{"compound": "pristine W(110)", "system": "MoO2Br2 adsorbed on a full inhibitor layer of butanethiol (bound by BuSH → C4H9S* + ½ H2; 6.1 per nm²), less one molecule per cell,, 1.48 nm² surface unit cell", "method": "transition-state theory on r2SCAN+rVV10", "remark": "not checked against measurements; it binds more strongly between the inhibitors; the adsorbed precursor is ionized, so this holds only at about one per cell; the reference layer relaxed to a lower form; with estimated vibrations", "Arrhenius activation energy of molecular desorption at 400 °C [eV]": 0.97, "log10 of the attempt frequency for molecular desorption in s⁻¹ at 400 °C": 17.0, "lg(k_des/s⁻¹), molecular desorption, T = 250 °C": 7.6, "lg(k_des/s⁻¹), molecular desorption, T = 400 °C": 9.7, "lg(k_des/s⁻¹), molecular desorption, T = 550 °C": 11.0}
{"compound": "pristine Ru(0001)", "system": "tetraisopropoxohafnium adsorbed on a full inhibitor layer of (dimethylamino)trimethylsilane (bound by SiMe3(NMe2) → SiC5H14N* + ½ H2; 1.9 per nm²), 1.57 nm² surface unit cell", "method": "transition-state theory on optB88-vdW//r2SCAN+rVV10", "remark": "not checked against measurements; with estimated vibrations", "Arrhenius activation energy of molecular desorption at 250 °C [eV]": 0.99, "lg(k_des/s⁻¹), molecular desorption, T = 150 °C": 8.0, "lg(k_des/s⁻¹), molecular desorption, T = 250 °C": 10.3, "lg(k_des/s⁻¹), molecular desorption, T = 350 °C": 11.8}
{"compound": "NiAl (110), bare", "system": "methoxo(methyl)bis(methylcyclopentadienyl)hafnium adsorbed, 0.92 nm² surface unit cell", "method": "transition-state theory on optB88-vdW//r2SCAN+rVV10", "remark": "not checked against measurements", "Arrhenius activation energy of molecular desorption at 250 °C [eV]": 1.19, "lg(k_des/s⁻¹), molecular desorption, T = 150 °C": 5.7, "lg(k_des/s⁻¹), molecular desorption, T = 250 °C": 8.4, "lg(k_des/s⁻¹), molecular desorption, T = 350 °C": 10.2, "lg(k_des/s⁻¹), molecular desorption, T = 450 °C": 11.5}
{"compound": "amorphous Al2O3 surface with an OH density of 7.2 nm⁻²", "system": "H2O adsorbed on a full inhibitor layer of acetylacetone (enol) (bound by Hacac + OH* → C5H7O2* + H2O; 3.6 per nm²), 1.11 nm² surface unit cell", "method": "transition-state theory on r2SCAN+rVV10", "remark": "this method missed its lab check on layers' densities and losses; one patch of a glass that a learned potential made; the slab has a lower form", "Arrhenius activation energy of molecular desorption at 250 °C [eV]": 0.78, "log10 of the attempt frequency for molecular desorption in s⁻¹ at 250 °C": 16.2, "lg(k_des/s⁻¹), molecular desorption, T = 150 °C": 6.8, "lg(k_des/s⁻¹), molecular desorption, T = 250 °C": 8.6, "lg(k_des/s⁻¹), molecular desorption, T = 350 °C": 9.8, "lg(k_des/s⁻¹), molecular desorption, T = 450 °C": 10.7}
{"compound": "amorphous Ta2O5 with 4.7 OH per nm², carrying the product of O-H* + Ru(cymene)(chd) → O-Ru(cymene)(chd·H)*", "system": "H2 adsorbed, 1.27 nm² cell", "method": "transition-state theory on optB88-vdW//r2SCAN+rVV10", "remark": "not checked against measurements; one patch of a glass that a learned potential made; the slab has a lower form", "Arrhenius activation energy of molecular desorption at 250 °C [eV]": 0.06, "lg(k_des/s⁻¹), molecular desorption, T = 150 °C": 12.7, "lg(k_des/s⁻¹), molecular desorption, T = 250 °C": 12.8, "lg(k_des/s⁻¹), molecular desorption, T = 350 °C": 12.9, "lg(k_des/s⁻¹), molecular desorption, T = 450 °C": 12.9}
{"compound": "pristine Co(0001)", "system": "MoCl5 adsorbed on a full inhibitor layer of butylphosphonic acid (bound by BuPO3H2 → PC4H10O3* + ½ H2; 5.4 per nm²), 1.47 nm² surface unit cell", "method": "transition-state theory on r2SCAN+rVV10", "remark": "not checked against measurements; the adsorbed precursor is ionized, so this holds only at about one per cell; with estimated vibrations", "Arrhenius activation energy of molecular desorption at 400 °C [eV]": 0.84, "log10 of the attempt frequency for molecular desorption in s⁻¹ at 400 °C": 16.8, "lg(k_des/s⁻¹), molecular desorption, T = 250 °C": 8.7, "lg(k_des/s⁻¹), molecular desorption, T = 400 °C": 10.6, "lg(k_des/s⁻¹), molecular desorption, T = 550 °C": 11.7}
{"compound": "amorphous HfO2 surface with an OH density of 6.7 nm⁻²", "system": "HfCl4 adsorbed on a full inhibitor layer of hexafluoroacetylacetone (enol) (bound by Hhfac + OH* → C5HO2F6* + H2O; 2.5 per nm²), less one molecule per cell,, 1.19 nm² surface unit cell", "method": "transition-state theory on optB88-vdW//r2SCAN+rVV10", "remark": "not checked against measurements; one patch of a glass that a learned potential made; the reference layer relaxed to a lower form; with estimated vibrations", "Arrhenius activation energy of molecular desorption at 250 °C [eV]": 1.39, "lg(k_des/s⁻¹), molecular desorption, T = 150 °C": 0.5, "lg(k_des/s⁻¹), molecular desorption, T = 250 °C": 3.7, "lg(k_des/s⁻¹), molecular desorption, T = 350 °C": 5.9}
{"compound": "β-Si3N4(0001) with 6.0 Cl and 6.0 NH per nm²", "system": "bis(ethylcyclopentadienyl)ruthenium adsorbed, 1.50 nm² cell", "method": "transition-state theory on ωB97M-V//r2SCAN+rVV10", "remark": "not checked against measurements", "Arrhenius activation energy of molecular desorption at 250 °C [eV]": 0.56, "lg(k_des/s⁻¹), molecular desorption, T = 150 °C": 10.5, "lg(k_des/s⁻¹), molecular desorption, T = 250 °C": 11.7, "lg(k_des/s⁻¹), molecular desorption, T = 350 °C": 12.6}
{"compound": "pristine Mo(110)", "system": "Mo(CO)6 adsorbed on a full inhibitor layer of acetic acid (bound by AcOH → C2H3O* + O* + ½ H2; 3.9 per nm²), less one molecule per cell,, 1.54 nm² surface unit cell", "method": "transition-state theory on r2SCAN+rVV10", "remark": "not checked against measurements; with estimated vibrations", "Arrhenius activation energy of molecular desorption at 250 °C [eV]": 0.69, "log10 of the attempt frequency for molecular desorption in s⁻¹ at 250 °C": 16.4, "lg(k_des/s⁻¹), molecular desorption, T = 150 °C": 8.2, "lg(k_des/s⁻¹), molecular desorption, T = 250 °C": 9.8, "lg(k_des/s⁻¹), molecular desorption, T = 350 °C": 10.9}
{"compound": "pristine Cu(111)", "system": "tris(tert-butoxy)(hydroxy)silane adsorbed, 1.48 nm² surface unit cell", "method": "transition-state theory on rev-vdW-DF2//r2SCAN+rVV10", "remark": "this method missed its lab check on desorption", "Arrhenius activation energy of molecular desorption at 250 °C [eV]": 0.88, "lg(k_des/s⁻¹), molecular desorption, T = 150 °C": 7.8, "lg(k_des/s⁻¹), molecular desorption, T = 250 °C": 9.9, "lg(k_des/s⁻¹), molecular desorption, T = 350 °C": 11.2, "lg(k_des/s⁻¹), molecular desorption, T = 450 °C": 12.1}
{"compound": "Si(100)-(2×1), with one OH and one H on each dimer, and every OH on the same side of the row", "system": "MoCl5 adsorbed on a full inhibitor layer of (dimethylamino)trimethylsilane (bound by SiMe3(NMe2) + H* → SiC3H9* + C2H7N; 3.4 per nm²), less one molecule per cell,, 1.18 nm² cell", "method": "transition-state theory on rev-vdW-DF2//r2SCAN+rVV10", "remark": "not checked against measurements; an electron may have moved between the precursor and the surface; with estimated vibrations", "Arrhenius activation energy of molecular desorption at 400 °C [eV]": 0.90, "lg(k_des/s⁻¹), molecular desorption, T = 250 °C": 7.7, "lg(k_des/s⁻¹), molecular desorption, T = 400 °C": 9.6, "lg(k_des/s⁻¹), molecular desorption, T = 550 °C": 10.9}
{"compound": "bare TiN(100)", "system": "tricarbonyl(cycloheptatriene)molybdenum adsorbed on a full inhibitor layer of trimethoxy(propyl)silane (bound by Si(nPr)(OMe)3 → SiC5H13O2* + CH3O*; 1.7 per nm²), less one molecule per cell,, 1.78 nm² cell", "method": "transition-state theory on r2SCAN+rVV10", "remark": "not checked against measurements; with estimated vibrations", "Arrhenius activation energy of molecular desorption at 250 °C [eV]": 2.04, "log10 of the attempt frequency for molecular desorption in s⁻¹ at 250 °C": 20.2, "lg(k_des/s⁻¹), molecular desorption, T = 150 °C": -4.1, "lg(k_des/s⁻¹), molecular desorption, T = 250 °C": 0.6, "lg(k_des/s⁻¹), molecular desorption, T = 350 °C": 3.7}
{"compound": "amorphous SiO2 surface with an OH density of 4.1 nm⁻²", "system": "bis(ethylcyclopentadienyl)ruthenium adsorbed on a full inhibitor layer of phenol (bound by phenol + OH* → C6H5O* + H2O; 4.1 per nm²), less one molecule per cell,, 1.45 nm² surface unit cell", "method": "transition-state theory on ωB97M-V//r2SCAN+rVV10", "remark": "not checked against measurements; one patch of a glass that a learned potential made; the slab has a lower form; with estimated vibrations", "Arrhenius activation energy of molecular desorption at 250 °C [eV]": 0.97, "lg(k_des/s⁻¹), molecular desorption, T = 150 °C": 6.7, "lg(k_des/s⁻¹), molecular desorption, T = 250 °C": 8.9, "lg(k_des/s⁻¹), molecular desorption, T = 350 °C": 10.4}
{"compound": "bare W-terminated (0001) WC", "system": "tetrakis(ethylmethylamido)hafnium adsorbed, 0.88 nm² surface unit cell", "method": "transition-state theory on r2SCAN+rVV10", "remark": "not checked against measurements; a lower, reacted state exists; crowded by its periodic images", "Arrhenius activation energy of molecular desorption at 250 °C [eV]": 3.96, "log10 of the attempt frequency for molecular desorption in s⁻¹ at 250 °C": 24.3, "lg(k_des/s⁻¹), molecular desorption, T = 150 °C": -23.0, "lg(k_des/s⁻¹), molecular desorption, T = 250 °C": -13.9, "lg(k_des/s⁻¹), molecular desorption, T = 350 °C": -7.8, "lg(k_des/s⁻¹), molecular desorption, T = 450 °C": -3.4}
{"compound": "amorphous MoO3 with 4.1 OH/nm² (model of the native oxide on Mo)", "system": "tetrakis(dimethylamido)hafnium adsorbed on a full inhibitor layer of 3-hexyne (bound by hexyne + H* → C6H11*; 2.7 per nm²), less one molecule per cell,, 1.46 nm² surface unit cell", "method": "transition-state theory on rev-vdW-DF2//r2SCAN+rVV10", "remark": "not checked against measurements; one patch of a glass that a learned potential made; with estimated vibrations", "Arrhenius activation energy of molecular desorption at 250 °C [eV]": 0.83, "lg(k_des/s⁻¹), molecular desorption, T = 150 °C": 9.2, "lg(k_des/s⁻¹), molecular desorption, T = 250 °C": 11.1, "lg(k_des/s⁻¹), molecular desorption, T = 350 °C": 12.4}
{"compound": "a-Si2N2O (NH2: 1.7 nm⁻², OH: 3.4 nm⁻², NH: 3.4 nm⁻²)", "system": "bis(ethylcyclopentadienyl)ruthenium adsorbed on a full inhibitor layer of (dimethylamino)trimethylsilane (bound by SiMe3(NMe2) + H* → SiC3H9* + C2H7N; 2.5 per nm²), less one molecule per cell,, 1.18 nm² surface unit cell", "method": "transition-state theory on r2SCAN+rVV10", "remark": "not checked against measurements; one patch of a glass that a learned potential made; the slab has a lower form; with estimated vibrations", "Arrhenius activation energy of molecular desorption at 250 °C [eV]": 0.67, "log10 of the attempt frequency for molecular desorption in s⁻¹ at 250 °C": 18.2, "lg(k_des/s⁻¹), molecular desorption, T = 150 °C": 10.3, "lg(k_des/s⁻¹), molecular desorption, T = 250 °C": 11.8, "lg(k_des/s⁻¹), molecular desorption, T = 350 °C": 12.8}
{"compound": "bare NiSi(010), in the setting Pnma, whose b is the shortest axis", "system": "bis(ethylcyclopentadienyl)ruthenium adsorbed, 1.13 nm² cell", "method": "transition-state theory on optB88-vdW//r2SCAN+rVV10", "remark": "not checked against measurements; crowded by its periodic images; the adsorbed molecule has a nearly broken bond; the slab has a lower form", "Arrhenius activation energy of molecular desorption at 250 °C [eV]": 1.95, "lg(k_des/s⁻¹), molecular desorption, T = 150 °C": -4.7, "lg(k_des/s⁻¹), molecular desorption, T = 250 °C": -0.2, "lg(k_des/s⁻¹), molecular desorption, T = 350 °C": 2.8, "lg(k_des/s⁻¹), molecular desorption, T = 450 °C": 4.9}
{"compound": "wurtzite-structure (B4) CoO(0001) with 5.7 bridging OH per nm², standing in for the native oxide of cobalt", "system": "HfCl4 adsorbed on a full inhibitor layer of (dimethylamino)trimethylsilane (bound by SiMe3(NMe2) + H* → SiC3H9* + C2H7N; 2.8 per nm²), less one molecule per cell,, 1.40 nm² surface unit cell", "method": "transition-state theory on optB88-vdW//r2SCAN+rVV10", "remark": "not checked against measurements; this method nearly closes the oxide's gap; with estimated vibrations", "Arrhenius activation energy of molecular desorption at 250 °C [eV]": 3.19, "lg(k_des/s⁻¹), molecular desorption, T = 150 °C": -20.1, "lg(k_des/s⁻¹), molecular desorption, T = 250 °C": -12.8, "lg(k_des/s⁻¹), molecular desorption, T = 350 °C": -7.9}
{"compound": "disordered RuO2/Ru(0001) with 3.8 OH nm⁻², a stand-in for ruthenium's native oxide", "system": "H2O adsorbed on a full inhibitor layer of aniline (bound by aniline + OH* → C6H6N* + H2O; 3.8 per nm²), 1.57 nm² surface unit cell", "method": "transition-state theory on rev-vdW-DF2//r2SCAN+rVV10", "remark": "r2SCAN+rVV10 missed its lab check on layers' densities and losses; its electronic state is in doubt; one patch of a glass that a learned potential made", "Arrhenius activation energy of molecular desorption at 250 °C [eV]": 0.93, "lg(k_des/s⁻¹), molecular desorption, T = 150 °C": 6.0, "lg(k_des/s⁻¹), molecular desorption, T = 250 °C": 8.1, "lg(k_des/s⁻¹), molecular desorption, T = 350 °C": 9.6, "lg(k_des/s⁻¹), molecular desorption, T = 450 °C": 10.6}
{"compound": "model native oxide of Cu: Cu2O(100), bridging OH coverage 5.6 per nm²", "system": "bis(acetylacetonato)dioxomolybdenum adsorbed, 1.43 nm² surface unit cell", "method": "transition-state theory on optB88-vdW//r2SCAN+rVV10", "remark": "not checked against measurements; crowded by its periodic images", "Arrhenius activation energy of molecular desorption at 250 °C [eV]": 1.41, "lg(k_des/s⁻¹), molecular desorption, T = 150 °C": 3.9, "lg(k_des/s⁻¹), molecular desorption, T = 250 °C": 7.1, "lg(k_des/s⁻¹), molecular desorption, T = 350 °C": 9.3, "lg(k_des/s⁻¹), molecular desorption, T = 450 °C": 10.8}
{"compound": "uncovered cubic TaN(100) in a distorted form", "system": "tetrakis(dimethylamido)hafnium adsorbed on a full inhibitor layer of aniline (bound by aniline → C6H6N* + ½ H2; 3.9 per nm²), less one molecule per cell,, 1.54 nm² surface unit cell", "method": "transition-state theory on rev-vdW-DF2//r2SCAN+rVV10", "remark": "not checked against measurements; its electronic state is in doubt; the ideal slab's distortion is peculiar to this cell; with estimated vibrations", "Arrhenius activation energy of molecular desorption at 250 °C [eV]": 0.72, "lg(k_des/s⁻¹), molecular desorption, T = 150 °C": 10.5, "lg(k_des/s⁻¹), molecular desorption, T = 250 °C": 12.2}
{"compound": "4H-SiC(0001), with one OH on each top Si atom", "system": "tetrakis(ethylmethylamido)hafnium adsorbed, 1.80 nm² cell", "method": "transition-state theory on optB88-vdW//r2SCAN+rVV10", "remark": "not checked against measurements; on the hexagonally stacked one of this polytype's two terraces", "Arrhenius activation energy of molecular desorption at 250 °C [eV]": 0.93, "lg(k_des/s⁻¹), molecular desorption, T = 150 °C": 8.6, "lg(k_des/s⁻¹), molecular desorption, T = 250 °C": 10.8, "lg(k_des/s⁻¹), molecular desorption, T = 350 °C": 12.2, "lg(k_des/s⁻¹), molecular desorption, T = 450 °C": 13.2}
{"compound": "hydroxylated monoclinic ZrO2(-111), with 4.5 bridging OH per nm², carrying the product of O-H* + MoO2(acac)2 → O-MoO2(acac)* + Hacac", "system": "H2 adsorbed, 1.33 nm² surface unit cell", "method": "transition-state theory on r2SCAN+rVV10", "remark": "not checked against measurements", "Arrhenius activation energy of molecular desorption at 250 °C [eV]": 0.08, "log10 of the attempt frequency for molecular desorption in s⁻¹ at 250 °C": 13.7, "lg(k_des/s⁻¹), molecular desorption, T = 150 °C": 12.7, "lg(k_des/s⁻¹), molecular desorption, T = 250 °C": 12.9, "lg(k_des/s⁻¹), molecular desorption, T = 350 °C": 13.1, "lg(k_des/s⁻¹), molecular desorption, T = 450 °C": 13.1}
{"compound": "clean C54-TiSi2(001) surface", "system": "H2O adsorbed on a full inhibitor layer of aniline (bound by aniline → C6H6N* + H*; 4.5 per nm²), 1.57 nm² surface unit cell", "method": "transition-state theory on r2SCAN+rVV10", "remark": "this method missed its lab check on layers' densities and losses; the slab has a lower form", "Arrhenius activation energy of molecular desorption at 250 °C [eV]": 0.83, "log10 of the attempt frequency for molecular desorption in s⁻¹ at 250 °C": 16.3, "lg(k_des/s⁻¹), molecular desorption, T = 150 °C": 6.5, "lg(k_des/s⁻¹), molecular desorption, T = 250 °C": 8.4, "lg(k_des/s⁻¹), molecular desorption, T = 350 °C": 9.6, "lg(k_des/s⁻¹), molecular desorption, T = 450 °C": 10.5}
{"compound": "amorphous WO3 with 4.1 OH per nm² (a model of tungsten's native oxide), carrying the product of O-H* + Mo(cht)(CO)3 → O-Mo(CO)3(cht·H)*", "system": "H2 adsorbed, 1.46 nm² cell", "method": "transition-state theory on r2SCAN+rVV10", "remark": "not checked against measurements; one patch of a glass that a learned potential made; the precursor's own reaction is doubtful", "Arrhenius activation energy of molecular desorption at 250 °C [eV]": 0.01, "log10 of the attempt frequency for molecular desorption in s⁻¹ at 250 °C": 12.4, "lg(k_des/s⁻¹), molecular desorption, T = 150 °C": 12.3, "lg(k_des/s⁻¹), molecular desorption, T = 250 °C": 12.3, "lg(k_des/s⁻¹), molecular desorption, T = 350 °C": 12.3, "lg(k_des/s⁻¹), molecular desorption, T = 450 °C": 12.3}
{"compound": "hydroxylated wurtzite ZnO(0001) (5.6 bridging OH/nm²)", "system": "bis(ethylcyclopentadienyl)ruthenium adsorbed, 1.08 nm² surface unit cell", "method": "transition-state theory on rev-vdW-DF2//r2SCAN+rVV10", "remark": "not checked against measurements; the polar slab has an unscreened field", "Arrhenius activation energy of molecular desorption at 250 °C [eV]": 0.76, "lg(k_des/s⁻¹), molecular desorption, T = 150 °C": 8.7, "lg(k_des/s⁻¹), molecular desorption, T = 250 °C": 10.4, "lg(k_des/s⁻¹), molecular desorption, T = 350 °C": 11.6, "lg(k_des/s⁻¹), molecular desorption, T = 450 °C": 12.4}